compound & system & functional & remark & net Bader charge of the strontium atom under attack [e] & q$_{Bader}$(leaving O) [e] & atoms-in-molecules (AIM) net charge of the molecule's nitrogen [e] & AIM charge on the hydrogen atom being transferred [e] \\
\hline
amorphous SrTiO3 & reaction Sr-O + NH3 → Sr-NH2 + H-O of one molecule with one Sr-O bond, at one 2.79 Å bond picked as typical, with the attacked Sr bonded to 8 O, and the leaving O to 3 Ti and 2 Sr at angles of 75°, 83°, 88° and 161° to the bond, in the product & r2SCAN+rVV10 & a learned potential made the glass; other bonds change too; the attacked bond doesn't fully break & 1.61 & -1.36 & -1.48 & 0.61 \\